DFT results

crystal; space group; functional; remark; result
rhombohedral V4W; R-3m; PET-OMat-S (machine-learned potential); -; "elastic constant C44 43.57 GPa; Poisson's ratio (Hill average) 0.423; longitudinal speed of sound in a polycrystal 4.998 km/s; transverse speed of sound in a polycrystal 1.828 km/s; elastic Debye temperature 256.5 K"
cubic barium polonide; Fm-3m; PBEsol; -; "elastic constant C44 9.64 GPa; Poisson's ratio (Hill average) 0.267; longitudinal speed of sound in a polycrystal 2.777 km/s; transverse speed of sound in a polycrystal 1.567 km/s; elastic Debye temperature 146.6 K"
rhombohedral Au3AgSn3; R-3; PET-MAD-S 1.6 (machine-learned potential); -; "elastic constant C44 8.87 GPa; Poisson's ratio (Hill average) 0.441; longitudinal speed of sound in a polycrystal 2.678 km/s; transverse speed of sound in a polycrystal 0.870 km/s; elastic Debye temperature 102.6 K"
tetragonal Zr4TiZn5; P4/mmm; PET-OMAD-S (machine-learned potential); -; "elastic constant C44 70.02 GPa; Poisson's ratio (Hill average) 0.362; longitudinal speed of sound in a polycrystal 4.704 km/s; transverse speed of sound in a polycrystal 2.189 km/s; elastic Debye temperature 284.1 K"
rhombohedral HfZr3S8; R-3m; SevenNet-l3i5+D3(BJ) (machine-learned potential); -; "elastic constant C44 9.55 GPa; highest zone-centre vibration of the computed cell 341.9 cm⁻¹; energy of mixing from HfS2 and ZrS2 in the R-3m structure 0.836 meV/atom; Poisson's ratio (Hill average) 0.278"
zircon-type ScVO4; I41/amd; HSE06; -; "elastic constant C44 26.01 GPa; Poisson's ratio (Hill average) 0.367; longitudinal speed of sound in a polycrystal 7.719 km/s; transverse speed of sound in a polycrystal 3.535 km/s; elastic Debye temperature 522.0 K"
hexagonal Sc2PdGa3; P6_3/mmc; PET-OMat-S (machine-learned potential); -; "elastic constant C44 53.31 GPa; Poisson's ratio (Hill average) 0.272; longitudinal speed of sound in a polycrystal 5.058 km/s; transverse speed of sound in a polycrystal 2.829 km/s; elastic Debye temperature 361.4 K"
Pd3AuZn4; P4/mmm; PET-OMat-S (machine-learned potential); -; "elastic constant C44 55.49 GPa; Poisson's ratio (Hill average) 0.374; longitudinal speed of sound in a polycrystal 4.032 km/s; transverse speed of sound in a polycrystal 1.809 km/s; elastic Debye temperature 246.7 K"
Ru11Rh3; P3m1; MACE-MPA-0 (machine-learned potential); -; "elastic constant C44 161.8 GPa; Poisson's ratio (Hill average) 0.260"
tetragonal Zr8Bi; I4/mmm; SevenNet-l3i5 (machine-learned potential); -; "elastic constant C44 16.42 GPa; Poisson's ratio (Hill average) 0.414; longitudinal speed of sound in a polycrystal 3.695 km/s; transverse speed of sound in a polycrystal 1.414 km/s; elastic Debye temperature 165.7 K"
tetragonal Fe2CoPt2Ni; P4mm; PET-OMat-S (machine-learned potential); -; "elastic constant C44 113.2 GPa; Poisson's ratio (Hill average) 0.129; longitudinal speed of sound in a polycrystal 3.967 km/s; transverse speed of sound in a polycrystal 2.590 km/s; elastic Debye temperature 359.8 K"
tetragonal Mg4Rh5Zn; P4/mmm; PET-OMAD-S (machine-learned potential); -; "elastic constant C44 85.94 GPa; Poisson's ratio (Hill average) 0.283; longitudinal speed of sound in a polycrystal 5.285 km/s; transverse speed of sound in a polycrystal 2.907 km/s; elastic Debye temperature 397.3 K"
CaIr2O6; P-31m; PBEsol; doubtful; "elastic constant C44 41.81 GPa; Poisson's ratio (Hill average) 0.323; longitudinal speed of sound in a polycrystal 4.572 km/s; transverse speed of sound in a polycrystal 2.337 km/s; elastic Debye temperature 334.3 K"
ScPd2Zn3; P6/mmm; PET-MAD-S 1.6 (machine-learned potential); -; "elastic constant C44 45.74 GPa; Poisson's ratio (Hill average) 0.313"
Sr3Ga3Si2SbO14; P321; SevenNet-l3i5 (machine-learned potential); -; "elastic constant C44 47.04 GPa; Poisson's ratio (Hill average) 0.304"
trigonal Cs2TaCl6; P-3m1; PET-OMat-S (machine-learned potential); -; "elastic constant C44 1.56 GPa; Poisson's ratio (Hill average) 0.321; longitudinal speed of sound in a polycrystal 1.942 km/s; transverse speed of sound in a polycrystal 0.996 km/s; elastic Debye temperature 103.7 K"
trigonal Co3Pd2; P3m1; MACE-MPA-0 (machine-learned potential); -; "elastic constant C44 59.51 GPa; Poisson's ratio (Hill average) 0.316"
tetragonal PtAgCu2; P4/mmm; PET-OMat-S (machine-learned potential); -; "elastic constant C44 76.37 GPa; Poisson's ratio (Hill average) 0.338; longitudinal speed of sound in a polycrystal 4.103 km/s; transverse speed of sound in a polycrystal 2.029 km/s; elastic Debye temperature 279.8 K"
Ti2InAl; P4/mmm; MACE-MPA-0 (machine-learned potential); -; "elastic constant C44 98.76 GPa; Poisson's ratio (Hill average) 0.252; longitudinal speed of sound in a polycrystal 5.926 km/s; transverse speed of sound in a polycrystal 3.412 km/s; elastic Debye temperature 434.2 K"
Mn3Fe5; R-3m; MEAM (force field); not the ground state; "elastic constant C44 33.55 GPa; Poisson's ratio (Hill average) 0.380; longitudinal speed of sound in a polycrystal 5.260 km/s; transverse speed of sound in a polycrystal 2.311 km/s; elastic Debye temperature 339.0 K"
hexagonal lithium borocarbide; P-6m2; PET-OMAD-S (machine-learned potential); -; "elastic constant C44 48.40 GPa; Poisson's ratio (Hill average) 0.190"
InAl3P2Sb2; P3m1; SevenNet-l3i5 (machine-learned potential); -; "elastic constant C44 23.39 GPa; Poisson's ratio (Hill average) 0.302; Vickers hardness (empirical estimate) 3.985 GPa; longitudinal speed of sound in a polycrystal 4.886 km/s; transverse speed of sound in a polycrystal 2.601 km/s; elastic Debye temperature 289.6 K"
rhombohedral Sc4IrNi2; R-3m; SevenNet-l3i5 (machine-learned potential); -; "elastic constant C44 35.42 GPa; Poisson's ratio (Hill average) 0.375; longitudinal speed of sound in a polycrystal 4.449 km/s; transverse speed of sound in a polycrystal 1.990 km/s; elastic Debye temperature 252.9 K"
HgAsP; P3m1; PET-MAD-S 1.6 (machine-learned potential); -; "elastic constant C44 2.86 GPa; Poisson's ratio (Hill average) 0.330"
Mo2Zn; P-3m1; PET-MAD-S 1.6 (machine-learned potential); -; "elastic constant C44 100.3 GPa; Poisson's ratio (Hill average) 0.296; longitudinal speed of sound in a polycrystal 5.954 km/s; transverse speed of sound in a polycrystal 3.203 km/s; elastic Debye temperature 431.2 K"
hexagonal Hf3RhCo2Al3; P-62m; SevenNet-0 (machine-learned potential); -; "elastic constant C44 44.63 GPa; Poisson's ratio (Hill average) 0.394; longitudinal speed of sound in a polycrystal 4.350 km/s; transverse speed of sound in a polycrystal 1.819 km/s; elastic Debye temperature 242.7 K"
trigonal BaAl2Ti2O8; P-3; rigid-ion Morse (force field); -; "elastic constant C44 24.72 GPa; Poisson's ratio (Hill average) 0.298; longitudinal speed of sound in a polycrystal 5.679 km/s; transverse speed of sound in a polycrystal 3.046 km/s; elastic Debye temperature 401.8 K"
Ta4V5WC5; P3m1; PET-OMAD-S (machine-learned potential); -; "elastic constant C44 70.24 GPa; Poisson's ratio (Hill average) 0.310"
rhombohedral Hg2Zn3Te5; R3m; PET-OMAD-S (machine-learned potential); -; "elastic constant C44 15.06 GPa; Poisson's ratio (Hill average) 0.337; longitudinal speed of sound in a polycrystal 3.166 km/s; transverse speed of sound in a polycrystal 1.571 km/s; elastic Debye temperature 167.9 K"
monoclinic KRhS2; C2/m; PBEsol; -; "elastic constant C44 31.47 GPa; Poisson's ratio (Hill average) 0.278; longitudinal speed of sound in a polycrystal 5.310 km/s; transverse speed of sound in a polycrystal 2.944 km/s; elastic Debye temperature 361.3 K"
trigonal Y3Sb2Se; P-3m1; PET-OMAD-S (machine-learned potential); -; "elastic constant C44 56.52 GPa; Poisson's ratio (Hill average) 0.276; longitudinal speed of sound in a polycrystal 4.303 km/s; transverse speed of sound in a polycrystal 2.394 km/s; elastic Debye temperature 265.8 K"
trigonal ZrW2Cr3N6; P312; MACE-MPA-0 (machine-learned potential); -; "elastic constant C44 117.4 GPa; highest zone-centre vibration of the computed cell 580.2 cm⁻¹; Poisson's ratio (Hill average) 0.317; longitudinal speed of sound in a polycrystal 6.883 km/s; transverse speed of sound in a polycrystal 3.561 km/s; elastic Debye temperature 557.4 K"